orthorhombic calcium titanium oxide by a learned potential, on slabs that it relaxed and DFT didn't → area-weighted surface energy of the Wulff shape (MLIP-relaxed slabs, no DFT relaxation) 1.30 J m-2, area fraction of the dominant facet family in the Wulff shape (MLIP-relaxed slabs, no DFT relaxation) 46 %, flatness of the Wulff construction from slabs optimized with a machine-learned interatomic potential and not with DFT 1, elongation of the Wulff polyhedron based on surface slabs relaxed by a machine-learned force field instead of DFT 1.01, equilibrium morphology sphericity (slabs optimised by ML potential, not by DFT) 0.938
monoclinic nickel vanadium telluride Ni₂VTe₃ in P2₁/m, monoclinic by a learned potential, on slabs that it relaxed and DFT didn't → area-weighted surface energy of the Wulff shape (MLIP-relaxed slabs, no DFT relaxation) 0.435 J m-2, area fraction of the dominant facet family in the Wulff shape (MLIP-relaxed slabs, no DFT relaxation) 54 %, flatness of the Wulff construction from slabs optimized with a machine-learned interatomic potential and not with DFT 3.44, elongation of the Wulff polyhedron based on surface slabs relaxed by a machine-learned force field instead of DFT 1.12, equilibrium morphology sphericity (slabs optimised by ML potential, not by DFT) 0.71
VSiO3 in C2/c, face: (1 0 1) by a learned potential, on slabs that it relaxed and DFT didn't → area-weighted surface energy of the Wulff shape (MLIP-relaxed slabs, no DFT relaxation) 1.52 J m-2, area fraction of the dominant facet family in the Wulff shape (MLIP-relaxed slabs, no DFT relaxation) 33 %, flatness of the Wulff construction from slabs optimized with a machine-learned interatomic potential and not with DFT 1.11, elongation of the Wulff polyhedron based on surface slabs relaxed by a machine-learned force field instead of DFT 1.212, equilibrium morphology sphericity (slabs optimised by ML potential, not by DFT) 0.91, Wulff area fraction of {101} from slabs relaxed with a machine-learned potential and not with DFT 11 %
monoclinic Sb₃Te₂Se₂ in C2/m, monoclinic by a learned potential, on slabs that it relaxed and DFT didn't → area-weighted surface energy of the Wulff shape (MLIP-relaxed slabs, no DFT relaxation) 0.32 J m-2, area fraction of the dominant facet family in the Wulff shape (MLIP-relaxed slabs, no DFT relaxation) 16 %, flatness of the Wulff construction from slabs optimized with a machine-learned interatomic potential and not with DFT 1.171, elongation of the Wulff polyhedron based on surface slabs relaxed by a machine-learned force field instead of DFT 1.14, equilibrium morphology sphericity (slabs optimised by ML potential, not by DFT) 0.95
orthorhombic YMg₂Pt intermetallic in Cmcm, orthorhombic by a learned potential, on slabs that it relaxed and DFT didn't → area-weighted surface energy of the Wulff shape (MLIP-relaxed slabs, no DFT relaxation) 1.20 J m-2, area fraction of the dominant facet family in the Wulff shape (MLIP-relaxed slabs, no DFT relaxation) 20 %, flatness of the Wulff construction from slabs optimized with a machine-learned interatomic potential and not with DFT 1.015, elongation of the Wulff polyhedron based on surface slabs relaxed by a machine-learned force field instead of DFT 1.07, equilibrium morphology sphericity (slabs optimised by ML potential, not by DFT) 0.96
orthorhombic CaCuVO₄(OH) in P2₁2₁2₁, orthorhombic by a learned potential, on slabs that it relaxed and DFT didn't → area-weighted surface energy of the Wulff shape (MLIP-relaxed slabs, no DFT relaxation) 0.87 J m-2, area fraction of the dominant facet family in the Wulff shape (MLIP-relaxed slabs, no DFT relaxation) 31 %, flatness of the Wulff construction from slabs optimized with a machine-learned interatomic potential and not with DFT 1.17, elongation of the Wulff polyhedron based on surface slabs relaxed by a machine-learned force field instead of DFT 1.01, equilibrium morphology sphericity (slabs optimised by ML potential, not by DFT) 0.93
monoclinic Cd₂Sn₂As₃N in C2, monoclinic, face: (1 1 0) by a learned potential, on slabs that it relaxed and DFT didn't → area-weighted surface energy of the Wulff shape (MLIP-relaxed slabs, no DFT relaxation) 0.80 J m-2, area fraction of the dominant facet family in the Wulff shape (MLIP-relaxed slabs, no DFT relaxation) 17 %, flatness of the Wulff construction from slabs optimized with a machine-learned interatomic potential and not with DFT 1.072, elongation of the Wulff polyhedron based on surface slabs relaxed by a machine-learned force field instead of DFT 1, equilibrium morphology sphericity (slabs optimised by ML potential, not by DFT) 0.96, Wulff area fraction of {110} from slabs relaxed with a machine-learned potential and not with DFT 16 %
monoclinic Cu(BF₄)F in C2/c, monoclinic by a learned potential, on slabs that it relaxed and DFT didn't → area-weighted surface energy of the Wulff shape (MLIP-relaxed slabs, no DFT relaxation) 0.291 J m-2, area fraction of the dominant facet family in the Wulff shape (MLIP-relaxed slabs, no DFT relaxation) 64 %, flatness of the Wulff construction from slabs optimized with a machine-learned interatomic potential and not with DFT 1.27, elongation of the Wulff polyhedron based on surface slabs relaxed by a machine-learned force field instead of DFT 2.64, equilibrium morphology sphericity (slabs optimised by ML potential, not by DFT) 0.78
MgSn2O5 in Cmcm by a learned potential, on slabs that it relaxed and DFT didn't → area-weighted surface energy of the Wulff shape (MLIP-relaxed slabs, no DFT relaxation) 1.23 J m-2, area fraction of the dominant facet family in the Wulff shape (MLIP-relaxed slabs, no DFT relaxation) 46 %, flatness of the Wulff construction from slabs optimized with a machine-learned interatomic potential and not with DFT 1.39, elongation of the Wulff polyhedron based on surface slabs relaxed by a machine-learned force field instead of DFT 1.06, equilibrium morphology sphericity (slabs optimised by ML potential, not by DFT) 0.898
triclinic copper metavanadate in P1̄, triclinic by a learned potential, on slabs that it relaxed and DFT didn't → area-weighted surface energy of the Wulff shape (MLIP-relaxed slabs, no DFT relaxation) 0.74 J m-2, area fraction of the dominant facet family in the Wulff shape (MLIP-relaxed slabs, no DFT relaxation) 24 %, flatness of the Wulff construction from slabs optimized with a machine-learned interatomic potential and not with DFT 1.31, elongation of the Wulff polyhedron based on surface slabs relaxed by a machine-learned force field instead of DFT 1.1, equilibrium morphology sphericity (slabs optimised by ML potential, not by DFT) 0.90
monoclinic copper titanate in P2₁/c, monoclinic by a learned potential, on slabs that it relaxed and DFT didn't → area-weighted surface energy of the Wulff shape (MLIP-relaxed slabs, no DFT relaxation) 1.12 J m-2, area fraction of the dominant facet family in the Wulff shape (MLIP-relaxed slabs, no DFT relaxation) 30 %, flatness of the Wulff construction from slabs optimized with a machine-learned interatomic potential and not with DFT 1.017, elongation of the Wulff polyhedron based on surface slabs relaxed by a machine-learned force field instead of DFT 1.13, equilibrium morphology sphericity (slabs optimised by ML potential, not by DFT) 0.94
Ge2SiO6 in Ibam, face: (1 1 -1) by a learned potential, on slabs that it relaxed and DFT didn't → area-weighted surface energy of the Wulff shape (MLIP-relaxed slabs, no DFT relaxation) 1.628 J m-2, area fraction of the dominant facet family in the Wulff shape (MLIP-relaxed slabs, no DFT relaxation) 25 %, flatness of the Wulff construction from slabs optimized with a machine-learned interatomic potential and not with DFT 1.2, elongation of the Wulff polyhedron based on surface slabs relaxed by a machine-learned force field instead of DFT 1.04, equilibrium morphology sphericity (slabs optimised by ML potential, not by DFT) 0.95, fraction of the equilibrium crystal shape covered by {11−1} faces, from slabs relaxed with a machine-learning potential and not with DFT 20 %
tetragonal gallium bismuth antimonide Ga₂BiSb in I4̄2d, tetragonal, face: (0 0 1) by a learned potential, on slabs that it relaxed and DFT didn't → area-weighted surface energy of the Wulff shape (MLIP-relaxed slabs, no DFT relaxation) 0.62 J m-2, area fraction of the dominant facet family in the Wulff shape (MLIP-relaxed slabs, no DFT relaxation) 39 %, flatness of the Wulff construction from slabs optimized with a machine-learned interatomic potential and not with DFT 1, elongation of the Wulff polyhedron based on surface slabs relaxed by a machine-learned force field instead of DFT 1.01, equilibrium morphology sphericity (slabs optimised by ML potential, not by DFT) 0.96, Wulff area fraction of {001} from slabs relaxed with a machine-learned potential and not with DFT 0.00 %
triclinic Ag₂CdGeTe₃Se in P1, triclinic by a learned potential, on slabs that it relaxed and DFT didn't → area-weighted surface energy of the Wulff shape (MLIP-relaxed slabs, no DFT relaxation) 0.46 J m-2, area fraction of the dominant facet family in the Wulff shape (MLIP-relaxed slabs, no DFT relaxation) 12 %, flatness of the Wulff construction from slabs optimized with a machine-learned interatomic potential and not with DFT 1.025, elongation of the Wulff polyhedron based on surface slabs relaxed by a machine-learned force field instead of DFT 1.05, equilibrium morphology sphericity (slabs optimised by ML potential, not by DFT) 0.95
monoclinic BaZn(SeO₃)₂ in P2₁/c, monoclinic by a learned potential, on slabs that it relaxed and DFT didn't → area-weighted surface energy of the Wulff shape (MLIP-relaxed slabs, no DFT relaxation) 0.39 J m-2, area fraction of the dominant facet family in the Wulff shape (MLIP-relaxed slabs, no DFT relaxation) 51 %, flatness of the Wulff construction from slabs optimized with a machine-learned interatomic potential and not with DFT 1.04, elongation of the Wulff polyhedron based on surface slabs relaxed by a machine-learned force field instead of DFT 1.7, equilibrium morphology sphericity (slabs optimised by ML potential, not by DFT) 0.846
tetragonal cerium rhodium aluminum silicide CeRhAl₄Si₂ in P4/mmm, tetragonal by a learned potential, on slabs that it relaxed and DFT didn't → area-weighted surface energy of the Wulff shape (MLIP-relaxed slabs, no DFT relaxation) 1.31 J m-2, area fraction of the dominant facet family in the Wulff shape (MLIP-relaxed slabs, no DFT relaxation) 49 %, flatness of the Wulff construction from slabs optimized with a machine-learned interatomic potential and not with DFT 1.211, elongation of the Wulff polyhedron based on surface slabs relaxed by a machine-learned force field instead of DFT 1, equilibrium morphology sphericity (slabs optimised by ML potential, not by DFT) 0.94
Hf5Ge4 in Pnma by a learned potential, on slabs that it relaxed and DFT didn't → area-weighted surface energy of the Wulff shape (MLIP-relaxed slabs, no DFT relaxation) 1.979 J m-2, area fraction of the dominant facet family in the Wulff shape (MLIP-relaxed slabs, no DFT relaxation) 17 %, flatness of the Wulff construction from slabs optimized with a machine-learned interatomic potential and not with DFT 1.07, elongation of the Wulff polyhedron based on surface slabs relaxed by a machine-learned force field instead of DFT 1, equilibrium morphology sphericity (slabs optimised by ML potential, not by DFT) 0.97
orthorhombic hafnium tantalum arsenide HfTaAs in Pnma, orthorhombic by a learned potential, on slabs that it relaxed and DFT didn't → area-weighted surface energy of the Wulff shape (MLIP-relaxed slabs, no DFT relaxation) 2.24 J m-2, area fraction of the dominant facet family in the Wulff shape (MLIP-relaxed slabs, no DFT relaxation) 27 %, flatness of the Wulff construction from slabs optimized with a machine-learned interatomic potential and not with DFT 1.04, elongation of the Wulff polyhedron based on surface slabs relaxed by a machine-learned force field instead of DFT 1, equilibrium morphology sphericity (slabs optimised by ML potential, not by DFT) 0.96
monoclinic strontium gallium arsenide SrGa₂As₂ in P2/m, monoclinic by a learned potential, on slabs that it relaxed and DFT didn't → area-weighted surface energy of the Wulff shape (MLIP-relaxed slabs, no DFT relaxation) 0.60 J m-2, area fraction of the dominant facet family in the Wulff shape (MLIP-relaxed slabs, no DFT relaxation) 66 %, flatness of the Wulff construction from slabs optimized with a machine-learned interatomic potential and not with DFT 1.07, elongation of the Wulff polyhedron based on surface slabs relaxed by a machine-learned force field instead of DFT 1.13, equilibrium morphology sphericity (slabs optimised by ML potential, not by DFT) 0.806
Au3F8 in P21/c by a learned potential, on slabs that it relaxed and DFT didn't → area-weighted surface energy of the Wulff shape (MLIP-relaxed slabs, no DFT relaxation) 0.25 J m-2, area fraction of the dominant facet family in the Wulff shape (MLIP-relaxed slabs, no DFT relaxation) 45 %, flatness of the Wulff construction from slabs optimized with a machine-learned interatomic potential and not with DFT 2.2, elongation of the Wulff polyhedron based on surface slabs relaxed by a machine-learned force field instead of DFT 1.09, equilibrium morphology sphericity (slabs optimised by ML potential, not by DFT) 0.79
HfTi3 in P63/mmc by a learned potential, on slabs that it relaxed and DFT didn't → area-weighted surface energy of the Wulff shape (MLIP-relaxed slabs, no DFT relaxation) 2.25 J m-2, area fraction of the dominant facet family in the Wulff shape (MLIP-relaxed slabs, no DFT relaxation) 35.7 %, flatness of the Wulff construction from slabs optimized with a machine-learned interatomic potential and not with DFT 1, elongation of the Wulff polyhedron based on surface slabs relaxed by a machine-learned force field instead of DFT 1.03, equilibrium morphology sphericity (slabs optimised by ML potential, not by DFT) 0.98
monoclinic manganese oxide Mn₅O₈ in C2/m, monoclinic by a learned potential, on slabs that it relaxed and DFT didn't → area-weighted surface energy of the Wulff shape (MLIP-relaxed slabs, no DFT relaxation) 1.16 J m-2, area fraction of the dominant facet family in the Wulff shape (MLIP-relaxed slabs, no DFT relaxation) 28 %, flatness of the Wulff construction from slabs optimized with a machine-learned interatomic potential and not with DFT 1.109, elongation of the Wulff polyhedron based on surface slabs relaxed by a machine-learned force field instead of DFT 1.13, equilibrium morphology sphericity (slabs optimised by ML potential, not by DFT) 0.93
rhombohedral Zr₂CTe in R3m, rhombohedral by a learned potential, on slabs that it relaxed and DFT didn't → area-weighted surface energy of the Wulff shape (MLIP-relaxed slabs, no DFT relaxation) 1.62 J m-2, area fraction of the dominant facet family in the Wulff shape (MLIP-relaxed slabs, no DFT relaxation) 39 %, flatness of the Wulff construction from slabs optimized with a machine-learned interatomic potential and not with DFT 1.325, elongation of the Wulff polyhedron based on surface slabs relaxed by a machine-learned force field instead of DFT 1, equilibrium morphology sphericity (slabs optimised by ML potential, not by DFT) 0.93
rhombohedral gold titanium nitride AuTi₅N₄ in R3̄m, rhombohedral by a learned potential, on slabs that it relaxed and DFT didn't → area-weighted surface energy of the Wulff shape (MLIP-relaxed slabs, no DFT relaxation) 1.89 J m-2, area fraction of the dominant facet family in the Wulff shape (MLIP-relaxed slabs, no DFT relaxation) 82.4 %, flatness of the Wulff construction from slabs optimized with a machine-learned interatomic potential and not with DFT 1.03, elongation of the Wulff polyhedron based on surface slabs relaxed by a machine-learned force field instead of DFT 1, equilibrium morphology sphericity (slabs optimised by ML potential, not by DFT) 0.84
tetragonal yttrium indium selenide Y₅InSe₄ in I4/m, tetragonal, face: (0 0 1) by a learned potential, on slabs that it relaxed and DFT didn't → area-weighted surface energy of the Wulff shape (MLIP-relaxed slabs, no DFT relaxation) 0.79 J m-2, area fraction of the dominant facet family in the Wulff shape (MLIP-relaxed slabs, no DFT relaxation) 58 %, flatness of the Wulff construction from slabs optimized with a machine-learned interatomic potential and not with DFT 1, elongation of the Wulff polyhedron based on surface slabs relaxed by a machine-learned force field instead of DFT 1, equilibrium morphology sphericity (slabs optimised by ML potential, not by DFT) 0.83, Wulff area fraction of {001} from slabs relaxed with a machine-learned potential and not with DFT 32.7 %
tetragonal strontium cerium niobium nitride Sr₂CeNb₂N₆ in I4/mmm, tetragonal by a learned potential, on slabs that it relaxed and DFT didn't → area-weighted surface energy of the Wulff shape (MLIP-relaxed slabs, no DFT relaxation) 1.23 J m-2, area fraction of the dominant facet family in the Wulff shape (MLIP-relaxed slabs, no DFT relaxation) 40 %, flatness of the Wulff construction from slabs optimized with a machine-learned interatomic potential and not with DFT 1.609, elongation of the Wulff polyhedron based on surface slabs relaxed by a machine-learned force field instead of DFT 1, equilibrium morphology sphericity (slabs optimised by ML potential, not by DFT) 0.88
ScNb2Al4 in I4/mmm by a learned potential, on slabs that it relaxed and DFT didn't → area-weighted surface energy of the Wulff shape (MLIP-relaxed slabs, no DFT relaxation) 2.11 J m-2, area fraction of the dominant facet family in the Wulff shape (MLIP-relaxed slabs, no DFT relaxation) 22 %, flatness of the Wulff construction from slabs optimized with a machine-learned interatomic potential and not with DFT 1.06, elongation of the Wulff polyhedron based on surface slabs relaxed by a machine-learned force field instead of DFT 1, equilibrium morphology sphericity (slabs optimised by ML potential, not by DFT) 0.98
Sc7SbS5 in Cmcm, face: (0 0 1) by a learned potential, on slabs that it relaxed and DFT didn't → area-weighted surface energy of the Wulff shape (MLIP-relaxed slabs, no DFT relaxation) 1.04 J m-2, area fraction of the dominant facet family in the Wulff shape (MLIP-relaxed slabs, no DFT relaxation) 57 %, flatness of the Wulff construction from slabs optimized with a machine-learned interatomic potential and not with DFT 1.016, elongation of the Wulff polyhedron based on surface slabs relaxed by a machine-learned force field instead of DFT 1.21, equilibrium morphology sphericity (slabs optimised by ML potential, not by DFT) 0.89, Wulff area fraction of {001} from slabs relaxed with a machine-learned potential and not with DFT 7 %
Ba3Ru2O7 in I4/mmm by a learned potential, on slabs that it relaxed and DFT didn't → area-weighted surface energy of the Wulff shape (MLIP-relaxed slabs, no DFT relaxation) 0.90 J m-2, area fraction of the dominant facet family in the Wulff shape (MLIP-relaxed slabs, no DFT relaxation) 51 %, flatness of the Wulff construction from slabs optimized with a machine-learned interatomic potential and not with DFT 1.94, elongation of the Wulff polyhedron based on surface slabs relaxed by a machine-learned force field instead of DFT 1, equilibrium morphology sphericity (slabs optimised by ML potential, not by DFT) 0.82
hafnium indium carbide MAX phase by a learned potential, on slabs that it relaxed and DFT didn't → area-weighted surface energy of the Wulff shape (MLIP-relaxed slabs, no DFT relaxation) 2.18 J m-2, area fraction of the dominant facet family in the Wulff shape (MLIP-relaxed slabs, no DFT relaxation) 42 %, flatness of the Wulff construction from slabs optimized with a machine-learned interatomic potential and not with DFT 1, elongation of the Wulff polyhedron based on surface slabs relaxed by a machine-learned force field instead of DFT 1.01, equilibrium morphology sphericity (slabs optimised by ML potential, not by DFT) 0.93
monoclinic Fe₆Ga intermetallic in C2/m, monoclinic by a learned potential, on slabs that it relaxed and DFT didn't → area-weighted surface energy of the Wulff shape (MLIP-relaxed slabs, no DFT relaxation) 2.58 J m-2, area fraction of the dominant facet family in the Wulff shape (MLIP-relaxed slabs, no DFT relaxation) 13 %, flatness of the Wulff construction from slabs optimized with a machine-learned interatomic potential and not with DFT 1.01, elongation of the Wulff polyhedron based on surface slabs relaxed by a machine-learned force field instead of DFT 1.006, equilibrium morphology sphericity (slabs optimised by ML potential, not by DFT) 0.98
orthorhombic Sc₃AsS in Pnma, orthorhombic by a learned potential, on slabs that it relaxed and DFT didn't → area-weighted surface energy of the Wulff shape (MLIP-relaxed slabs, no DFT relaxation) 1.27 J m-2, area fraction of the dominant facet family in the Wulff shape (MLIP-relaxed slabs, no DFT relaxation) 16 %, flatness of the Wulff construction from slabs optimized with a machine-learned interatomic potential and not with DFT 1.12, elongation of the Wulff polyhedron based on surface slabs relaxed by a machine-learned force field instead of DFT 1.13, equilibrium morphology sphericity (slabs optimised by ML potential, not by DFT) 0.96